transition-state theory on HSE06-D3(BJ)//r2SCAN+rVV10 predicts that the reaction PH3(g) → PH2* + H* (dissociative adsorption; PH2 goes to the Si rest atom and H to the Si adatom) at an adatom and the nearest rest atom (bare Si and bare Si) on adatom-reconstructed clean Si(111)-2×2 (in-plane supercell area 1.54 nm²) (remark: r2SCAN+rVV10 missed its lab check on barriers; the path was followed in a higher electronic state; the surface has already gained unpaired spins) has a lg(k/s⁻¹), adsorbed state → TS, at 400 °C of 10.2, a lg(k/s⁻¹), adsorbed state → TS, at 600 °C of 10.6, a lg(k/s⁻¹), adsorbed state → TS, at 800 °C of 10.8 and a lg(k/s⁻¹), adsorbed state → TS, at 1000 °C of 11.0.
transition-state theory on HSE06-D3(BJ)//r2SCAN+rVV10 gives the reaction O-H* + O-Zr(NMe2)3* → (O)2Zr(NMe2)2* + HNMe2 (later ligand exchange; following O-H* + Zr(NMe2)4 → O-Zr(NMe2)3* + HNMe2; the grafted Zr is bonded to one O of the surface) on a-SiO$_2$ with 4.1 OH/nm² (in-plane supercell area 1.45 nm²) (remark: r2SCAN+rVV10 missed its lab check on barriers; may be largely strain; one patch of a glass that a learned potential made) a log10[k(100 °C)/s⁻¹] of 11.4, a log10[k(200 °C)/s⁻¹] of 11.7, a log10[k(300 °C)/s⁻¹] of 11.8 and a log10[k(400 °C)/s⁻¹] of 11.9.
transition-state theory on HSE06-D3(BJ)//r2SCAN+rVV10 gives the reaction SiH2Cl2(g) → SiHCl2* + H* (dissociative adsorption; SiHCl2 goes to the Ge atom and H to the Si atom) at the two atoms of one dimer (bare Si and bare Ge) on bare Si(001)-2×1 surface (in-plane supercell area 2.36 nm²) (remark: r2SCAN+rVV10 missed its lab check on barriers) a lg(k/s⁻¹), adsorbed state → TS, at 800 °C of 10.0 and a lg(k/s⁻¹), adsorbed state → TS, at 1000 °C of 10.2.